Task: estimate the DFT-r2SCAN result for trigonal ScMgSe<sub>2</sub> [P-3m1].
Answer: C<sub>abs</sub>/V of a small sphere in water (400–700 nm) 5.8 μm²/μm³ and C<sub>abs</sub>/V of a small sphere in water (700–1350 nm) 28 μm²/μm³

Task: estimate the DFT-r2SCAN result for monoclinic Al<sub>4</sub>Pd<sub>2</sub>Sc<sub>3</sub> [C2/m].
Answer: C<sub>abs</sub>/V of a small sphere in water (400–700 nm) 21 μm²/μm³ and C<sub>abs</sub>/V of a small sphere in water (700–1350 nm) 5.3 μm²/μm³

Q: What does DFT-r2SCAN give for tetragonal BiPd<sub>6</sub>Te [P4/mmm]?
A: The C<sub>abs</sub>/V of a small sphere in water (400–700 nm) is 15 μm²/μm³ and the C<sub>abs</sub>/V of a small sphere in water (700–1350 nm) is 4.5 μm²/μm³.

Task: estimate the DFT-r2SCAN result for tetragonal AlCoTa<sub>4</sub> [P4/mcc].
Answer: C<sub>abs</sub>/V of a small sphere in water (400–700 nm) 12 μm²/μm³ and C<sub>abs</sub>/V of a small sphere in water (700–1350 nm) 4.0 μm²/μm³

Q: What does r2SCAN+U give for orthorhombic Cr<sub>2</sub>MnAsO<sub>8</sub> [Cmmm]?
A: The C<sub>abs</sub>/V of a small sphere in water (400–700 nm) is 4.4 μm²/μm³ and the C<sub>abs</sub>/V of a small sphere in water (700–1350 nm) is 4.7 μm²/μm³.

Task: estimate the DFT-r2SCAN result for monoclinic Ir<sub>2</sub>Rh<sub>3</sub> [P2<sub>1</sub>/m].
Answer: C<sub>abs</sub>/V of a small sphere in water (400–700 nm) 6.3 μm²/μm³ and C<sub>abs</sub>/V of a small sphere in water (700–1350 nm) 1.6 μm²/μm³

Task: estimate the DFT-r2SCAN result for LaPd4In6 [I-42m].
Answer: C<sub>abs</sub>/V of a small sphere in water (400–700 nm) 15 μm²/μm³ and C<sub>abs</sub>/V of a small sphere in water (700–1350 nm) 4.2 μm²/μm³

Task: estimate the DFT-r2SCAN result for rhombohedral SnSc<sub>2</sub>P [R-3m].
Answer: C<sub>abs</sub>/V of a small sphere in water (400–700 nm) 16 μm²/μm³ and C<sub>abs</sub>/V of a small sphere in water (700–1350 nm) 4.7 μm²/μm³